HSE06 (partly with r2SCAN force constants) + T-matrix and Boltzmann transport predicts that hydrogen substituting for oxygen (HO) in monoclinic zirconia [#14] (threefold-coordinated O site, -1 charge state, free-carrier scattering neglected, defect concentration 1×10²⁰ cm⁻³, directionally averaged) (remark: the same calculation in r2SCAN missed its lab check on dopants that give free carriers; the defect's scattering is probably a little low; the change in the bonds probably reaches beyond the atoms calculated; the host's anharmonic force constants fit less well than usual) has a κ_lat at 300 K with the defect modeled as a pure force-constant perturbation of 8.91 W/(m·K).
HSE06 hybrid DFT predicts that Ru on Zn's site in MgZn7Se8 [F-43m] (an ordered alloy, on the 4b site with 4 Se neighbours at a mean 2.47 Å, with the pure elements as reservoirs) (remark: a hybrid suits this metal reservoir poorly; not checked against measurements) has an E_form (EF at midgap) of 2.83 eV, a preferred defect charge q with the electron chemical potential at mid-gap of 0.00 e, an E_f(q = +2, EF = E_VBM) of 1.62 eV, an E_f(q = +1, EF = E_VBM) of 2.02 eV, an E_f(q = 0, EF = E_VBM) of 2.83 eV and an E_f(q = -1, EF = E_VBM) of 4.71 eV.
HSE06 hybrid DFT gives a tantalum interstitial defect (Ta_i) in hexagonal gallium nitride (spin-polarized, total moment 1 μB at charge state +4 and 0 μB at charge state +3, not the lowest-energy structure but a metastable one at charge state +3) (remark: the same atoms are lower as another defect) a configuration coordinate displacement ΔQ for the +4/+3 transition of 7.42 amu^½ Å and a maximum displacement of any atom between the q = +4 and q = +3 geometries of 0.41 angstrom.
PBEsol on r2SCAN geometries predicts that potassium diffusion via vacancies in ruthenium aluminide [#221] (on the Ru sublattice, in a pair with one Ru vacancy) (remark: the same calculation in r2SCAN missed its lab check; may not be converged with the cell's size; an upper bound) has an activation energy of diffusion at a fixed vacancy concentration of 1.91 eV.